EtOH adsorbed on bare tetragonal SrTiO3(001), TiO2-ended, coverage 0.83 per nm², intact by r2SCAN+rVV10 (remark: the real surface's reconstruction is left out) -> net Bader charge of the adsorbate 0.04 e, change in vacuum level on adsorption -0.43 eV
diamond cubic Si [Fd-3m], Ga on Si's site next to interstitial Mn, charge 0, spin 2, about Cs symmetry, nucleus: Mn with 9 Si at 2.45 to 2.80 Å and 1 Ga at 2.49 Å, part of the defect and with the most spin by HSE06 hybrid DFT (remark: transition-metal guests' couplings missed their lab check; the orbital term is left out, and may be large) -> isotropic hyperfine constant a of ⁵⁵Mn -110 MHz, dipolar part T of the ⁵⁵Mn hyperfine interaction (A∥ = a_iso + 2T) -10.0 MHz
non-crystalline In-Ga oxide of metal composition In:Ga = 2:1, Ga atom (bonded to 4 O; 3.68 Å from the defect) at interstitial H (charge +1; as a hydroxyl; nearest metals In at 2.5 Å, In at 2.7 Å, Ga at 2.7 Å, In at 2.7 Å and In at 2.9 Å) by LAK on r2SCAN geometries (remark: such values missed their lab check; a learned potential made the glass) -> ⁷¹Ga QCC (C_Q) 24.0 MHz
bare Cu(111), O atom (in C3NiO3; bonded to C; one of 3 alike) of the adsorbed product of the step Ni(CO)4 → Ni(CO)3* + CO*, coverage 1.14 per nm² by r2SCAN+rVV10 (remark: the product may have lower forms) -> oxygen–carbon bond length 1.14 Å, height h above the top non-H atom of the adsorbate-free slab 3.2 Å